Q: What does PBEsol + Landauer transport give for Ru on the Ti sublattice at the (131) twin in C54 TiSi2 (2.74 solute atoms per square nanometre, a-axis shortest, c-axis longest) (remark: the same calculation in r2SCAN missed its lab check on pure metals' clean boundaries; may not be converged)?
A: The solute-induced increase in specific grain boundary resistance is 0.81 fΩ m², the RA is 2.73 fΩ m², the average reflection probability R is 62.9 % and the areal Landauer conductance is 0.2306 ×10¹⁵ S/m².

Q: What does LAK + Landauer transport give for Ti-for-Si substitution at the (101) twin boundary of MnP-structure NiSi (solute concentration per unit boundary area: 0.99 nm⁻²) (remark: the same calculation in r2SCAN missed its lab check on pure metals' clean boundaries; a lower structure may exist; may not be converged)?
A: The solute-induced increase in specific grain boundary resistance is 0.48 fΩ m², the RA is 2.23 fΩ m², the average reflection probability R is 57.9 % and the areal Landauer conductance is 0.2600 ×10¹⁵ S/m².

Task: estimate the r2SCAN + Landauer transport result for P at the Σ3 (112)[1-10] symmetric tilt grain boundary (coherent twin) in bcc W (solute in place of W, solute density per area 8.13 nm⁻²) (remark: this method missed its lab check on pure metals' clean boundaries; the solute changed the boundary's structure; may not be converged).
Answer: solute-induced increase in specific grain boundary resistance 0.938 fΩ m², RA 1.93 fΩ m², average reflection probability R 61.8 % and areal Landauer conductance 0.3199 ×10¹⁵ S/m²

Task: estimate the PBEsol + Landauer transport result for the H impurity in a Σ7 [-111](321) symmetric tilt boundary of FCC Ir (interstitial impurity, 1.21 impurity atoms per nm²) (remark: the same calculation in r2SCAN missed its lab check on pure metals' clean boundaries; may not be converged).
Answer: solute-induced increase in specific grain boundary resistance -0.029 fΩ m², RA 0.695 fΩ m², average reflection probability R 58.4 % and areal Landauer conductance 0.8399 ×10¹⁵ S/m²

Q: What does LAK + Landauer transport give for Cu substituting for Al at the Σ5 (310)[001] symmetric tilt grain boundary in θ-CuAl2 (solute concentration per unit boundary area: 2.2 nm⁻²) (remark: the same calculation in r2SCAN missed its lab check on pure metals' clean boundaries; may include another fault beside the boundary; may not be converged)?
A: The solute-induced increase in specific grain boundary resistance is 0.061 fΩ m², the RA is 0.585 fΩ m², the average reflection probability R is 34.7 % and the areal Landauer conductance is 0.5931 ×10¹⁵ S/m².

Q: What does r2SCAN + Landauer transport give for Ni-decorated Σ27 (115)[1-10] STGB in face-centered cubic Cu (solute in place of Cu, solute density per area 1.0 nm⁻²) (remark: this method missed its lab check on pure metals' clean boundaries; may depend on the cell's size; the solute hardly binds there; the solute's site lies off the boundary plane; may not be converged; the boundary changed form in its last relaxation)?
A: The solute-induced increase in specific grain boundary resistance is 0.010 fΩ m², the RA is 0.132 fΩ m², the average reflection probability R is 13.0 % and the areal Landauer conductance is 0.9833 ×10¹⁵ S/m².

Q: What does LAK + Landauer transport give for interstitial F at the Σ7 (321)[-111] symmetric tilt grain boundary in CsCl-type NiAl (1.09 solute atoms per nm²) (remark: the same calculation in r2SCAN missed its lab check on pure metals' clean boundaries; may not be converged)?
A: The solute-induced increase in specific grain boundary resistance is 0.126 fΩ m².

Task: estimate the r2SCAN + Landauer transport result for Ni at the Σ17 [001] (530) STGB in Mo (bcc) (solute in place of Mo, solute density per area 3.46 nm⁻²) (remark: this method missed its lab check on pure metals' clean boundaries; may not be converged).
Answer: solute-induced increase in specific grain boundary resistance -0.079 fΩ m², RA 0.781 fΩ m², average reflection probability R 48.4 % and areal Landauer conductance 0.6191 ×10¹⁵ S/m²

Task: estimate the r2SCAN + Landauer transport result for titanium occupying aluminum sites at a Σ7 (321)/[-111] symmetrical tilt boundary in RuAl with the CsCl structure (solute concentration per unit boundary area: 1.0 nm⁻²) (remark: this method missed its lab check on pure metals' clean boundaries; the solute hardly binds there; the solute's site lies off the boundary plane; may not be converged).
Answer: solute-induced increase in specific grain boundary resistance 0.15 fΩ m², RA 1.27 fΩ m², average reflection probability R 63.5 % and areal Landauer conductance 0.4993 ×10¹⁵ S/m²

Q: What does LAK + Landauer transport give for silicon at the Σ13 (510) symmetric tilt boundary about the [001] axis in fcc aluminum (solute in place of Al, solute density per area 2.46 nm⁻²) (remark: the same calculation in r2SCAN missed its lab check on pure metals' clean boundaries; may not be converged)?
A: The solute-induced increase in specific grain boundary resistance is -0.016 fΩ m², the RA is 0.289 fΩ m², the average reflection probability R is 29.2 % and the areal Landauer conductance is 1.012 ×10¹⁵ S/m².

Q: What does LAK + Landauer transport give for magnesium at a coherent Σ3 (111)[1-10] twin boundary in face-centered cubic rhodium (solute in place of Rh, solute density per area 1.33 nm⁻²) (remark: the same calculation in r2SCAN missed its lab check on pure metals' clean boundaries; may not be converged)?
A: The solute-induced increase in specific grain boundary resistance is 0.0787 fΩ m², the RA is 0.146 fΩ m², the average reflection probability R is 24.6 % and the areal Landauer conductance is 1.687 ×10¹⁵ S/m².